Computed values

Cu (Fm-3m), Cu-site Ag at the (111) ISF / PBEsol on r²SCAN geometries (remark: not checked against measurements) / segregation energy (on the site nearest the fault plane, negative if bound) -0.015 eV
SiC (F-43m), Tl on Si's site at the coherent twin boundary on (111), a rotation twin, charge -1 / DFT (r2SCAN) (remark: not checked against measurements) / segregation energy (on the site nearest the fault plane, negative if bound, from the side of the polar fault on which the guest's energy is lower) -0.020 eV
Ru (P6_3/mmc), osmium on the ruthenium sublattice at the γus configuration for (0001) slip by 1/3[1-100] / PBEsol on r²SCAN geometries (remark: not checked against measurements) / segregation energy (on the site nearest the fault plane, negative if bound) 0.060 eV / segregation energy (on the lowest site near the fault, negative if bound) -0.013 eV